Computed values

PBEsol on r2SCAN+rVV10 geometries gives a free-standing (001) film of 8 cation layers cut from polar orthorhombic (Pca21) ZrO2 (polar axis c, with 1 × (OH⁻ added on the positive face and H⁺ added on the negative face) per 27 Å² cell) (remark: not checked against measurements; sensitive to the arrangement of H) a difference in vacuum energy level, positively poled face minus negatively poled face of 0.12 eV.
HSE06 on r2SCAN+rVV10 geometries gives a freestanding (011)-oriented HfO2 thin film 4 cation layers thick, cut from the ferroelectric orthorhombic Pca2_1 phase (polar axis [001], no adsorbates) (remark: not checked against measurements; it may have no barrier to the lower form; only metastable) a difference in vacuum energy level, positively poled face minus negatively poled face of -0.73 eV.
HSE06 on r2SCAN+rVV10 geometries gives a freestanding (101)-oriented Hf0.5Zr0.5O2 thin film 8 cation layers thick, cut from the ferroelectric orthorhombic Pca2_1 phase (polar axis c, Hf and Zr in alternate planes, with 1 × (O²⁻ added on the positive face and O²⁻ taken off on the negative face) per 37 Å² cell) (remark: not checked against measurements; it may have no barrier to the lower form; only metastable) a difference in vacuum energy level, positively poled face minus negatively poled face of 2.67 eV and a shift in bulk-based ionization potential from the bare-slab value (averaged over both surfaces) of -0.39 eV.